{"compound": "1T-HfSe₂", "space_group": "#164", "system": "-2.4% biaxial strain in the (0001) plane", "method": "r2SCAN+D3(BJ)", "lattice parameter along the a axis [Å]": 3.661, "length of lattice vector c [Å]": 6.269, "calculated density [g/cm³]": 7.675, "average distance from each atom to its closest neighbor [Å]": 2.648, "minimum first-shell distance around Se [Å]": 2.648, "largest Se–ligand distance in the first coordination shell [Å]": 2.648, "observed": "unstrained HfSe2 (CdI2 type, P-3m1): a = 3.748 Å; unstrained HfSe2 (P-3m1): density 7.46 g/cm³"}
{"compound": "Ga₄AlP₂As₃", "space_group": "#160", "system": "+3% biaxial strain in the (0001) plane", "method": "HSE06 hybrid DFT", "lattice parameter along the a axis [Å]": 4.075, "length of lattice vector c [Å]": 47.87, "calculated density [g/cm³]": 4.287, "average distance from each atom to its closest neighbor [Å]": 2.426, "minimum first-shell distance around P [Å]": 2.371, "largest P–ligand distance in the first coordination shell [Å]": 2.459}
{"compound": "Sc₄InGaN₆", "space_group": "#10", "method": "HSE06 hybrid DFT", "lattice parameter along the a axis [Å]": 5.509, "unit-cell parameter b [Å]": 3.179, "length of lattice vector c [Å]": 7.665, "calculated density [g/cm³]": 5.546, "average distance from each atom to its closest neighbor [Å]": 2.212, "∠(a, c) of the conventional cell [deg]": 90.05}
{"compound": "PbB₂Se₄", "space_group": "#97", "method": "DFT (PBEsol)", "lattice parameter along the a axis [Å]": 7.421, "length of lattice vector c [Å]": 5.473, "calculated density [g/cm³]": 6.001, "average distance from each atom to its closest neighbor [Å]": 2.222}
{"compound": "Al5N4As", "space_group": "Imm2", "method": "r2SCAN meta-GGA", "lattice parameter along the a axis [Å]": 3.195, "unit-cell parameter b [Å]": 16.78, "length of lattice vector c [Å]": 4.524, "calculated density [g/cm³]": 3.640, "average distance from each atom to its closest neighbor [Å]": 1.948}
{"compound": "Sc₂GeSe", "space_group": "#166", "method": "r2SCAN meta-GGA", "lattice parameter along the a axis [Å]": 3.874, "length of lattice vector c [Å]": 19.30, "calculated density [g/cm³]": 4.797, "average distance from each atom to its closest neighbor [Å]": 2.730, "minimum first-shell distance around Ge [Å]": 2.703, "largest Ge–ligand distance in the first coordination shell [Å]": 2.703}
{"compound": "Al₂NP", "space_group": "#160", "system": "at 5 GPa", "method": "r2SCAN meta-GGA", "lattice parameter along the a axis [Å]": 3.409, "length of lattice vector c [Å]": 17.19, "calculated density [g/cm³]": 2.849, "average distance from each atom to its closest neighbor [Å]": 2.004, "minimum first-shell distance around N [Å]": 1.880, "largest N–ligand distance in the first coordination shell [Å]": 2.034}
{"compound": "Na4AuIBrCl", "space_group": "P2/m", "method": "r2SCAN meta-GGA", "lattice parameter along the a axis [Å]": 7.281, "unit-cell parameter b [Å]": 4.230, "length of lattice vector c [Å]": 7.455, "calculated density [g/cm³]": 4.070, "average distance from each atom to its closest neighbor [Å]": 2.938, "∠(a, c) of the conventional cell [deg]": 109.3}